{"formula": "PdFeCsF6", "sg": "Imma", "xc": "r²SCAN", "current spin polarization along the optimal direction [%]": 0.0, "maximum altermagnetic spin splitting [eV]": 0.00, "average AM spin splitting [eV]": 0.000, "altermagnetic (AM) stabilisation energy ΔE = min(E_non-AM) − min(EAM) [meV per magnetic atom]": -6.1}
{"formula": "CoLi6Cl8", "sg": "Fm-3m", "xc": "r²SCAN", "current spin polarization along the optimal direction [%]": 0.0, "maximum altermagnetic spin splitting [eV]": 0.00, "average AM spin splitting [eV]": 0.000}